Computed values

Al2PSb [Pmc21], +2.4% uniaxial strain along [001]
functional: DFT-PBEsol
remark: doubtful
mean high-frequency relative permittivity: 10.53
orientationally averaged refractive index in the long-wavelength limit: 3.245

HgTe [P63/mmc], on the lattice of PbTe
functional: hybrid DFT (HSE06)
calculated Eg: 0.0 eV
experimental value: unstrained HgTe (F-43m): band gap 0.0 eV (300 K)

AgInO8Se2 [C2/m]
functional: PET-MAD-S 1.6 (machine-learned potential)
G_VRH: 17.15 GPa
aggregate Young's modulus Y (VRH): 43.74 GPa
ν_VRH: 0.276
longitudinal sound velocity vl (polycrystalline): 3.393 km s⁻¹
isotropic aggregate VS: 1.889 km s⁻¹
Debye temperature from elastic constants: 255.9 K

AlPtTa [F-43m]
functional: PET-MAD-S 1.6 (machine-learned potential)
volume per atom: 18 Å3/atom

S2Se4TiZr2 [P3m1]
functional: rVV10
bulk modulus: 37 GPa

B4Ga3P7 [I-4m2], (100) biaxial strain, ε∥ = -3%, ε⊥ = 0
functional: DFT-PBEsol
strain energy: 28.15 meV/atom
average in-plane stress (σxx + σyy)/2 (tensile > 0): -10.65 GPa

GaMg2 [P-62m]
functional: DFT-PBEsol
E_f: -0.2 eV per atom
experimental value: GaMg2 (P-62c): formation enthalpy -35.1 kJ/mol (referred to solid Mg and solid Ga)

MoTa [Amm2]
functional: DFT (r2SCAN)
density of states within about 0.2 eV of the Fermi energy: 0.793 states/eV per atom